Simulation summary

Cu3BrI2 [No. 44] by r2SCAN meta-GGA -> harmonic mean of the directional hole effective masses 0.550 m0, VRH shear modulus G 14.93 GPa, polycrystalline Young's modulus (Hill) 40.37 GPa, ν_H 0.351, polycrystalline longitudinal sound velocity 3.398 km/s